| Compound | System | Theory | Remark | Result |
|---|---|---|---|---|
| Ta on Mo's site beside a vacancy of Te in free-standing monolayer 2H-MoTe2 | - | hybrid DFT (HSE06) | a lower bound, as the guest's own compounds aren't counted; not checked against measurements | formation energy when neutral (Mo-rich, with Ta from bcc Ta) 1.67 eV; formation energy when neutral (Te-rich, with Ta from bcc Ta) 1.17 eV |
| amorphous InGaZnO4 (cooled at 3 K/ps) | O atom (bonded to 1 In, 1 Ga and 1 Zn; 3.60 Å from the defect) at interstitial H (charge -1; as H on metal; nearest metals In at 1.9 Å, In at 2.0 Å, Ga at 2.7 Å, Ga at 2.8 Å and Zn at 3.0 Å) | LAK on r²SCAN geometries | such values missed their lab check; a learned potential made the glass; usually not the lowest form at this charge | quadrupole coupling C_Q of ¹⁷O 5.30 MHz |
| the reaction CH3C(CH2)OH* → CH3C(CH)OH* + H* on Ni(111) | - | harmonic transition-state theory on optB88-vdW//rev-vdW-DF2 | the same calculation in rev-vdW-DF2 missed its lab check on barriers | log10 of the forward rate constant in s⁻¹ (200 °C) 7.8; log10 of the forward rate constant in s⁻¹ (300 °C) 8.7; log10 of the forward rate constant in s⁻¹ (400 °C) 9.3; log10 of the backward rate constant in s⁻¹ (300 °C, per site at unit coverages) 6.6; log10 of the reaction probability per collision from the gas (300 °C) -0.1 |
| Si | point defect Cr_i, net spin 5 μB at charge +1 and 4 μB at charge 0 | HSE06 + one-dimensional multiphonon theory | one charge would lose its carrier to a band; depends on the cell's size; near or past the s-wave limit, so it only shows fast capture; such values missed their lab check badly, and real capture can be far faster | direct multiphonon capture cross-section at 300 K (electron capture at charge +1) 4.8e-14 cm²; direct multiphonon capture cross-section at 150 K (electron capture at charge +1) 1.1e-13 cm²; direct multiphonon capture cross-section at 450 K (electron capture at charge +1) 2.9e-14 cm²; direct multiphonon capture coefficient at 300 K (electron capture at charge +1) 1e-06 cm³/s; activation energy of the capture cross-section near 300 K (electron capture at charge +1) -0.03 eV |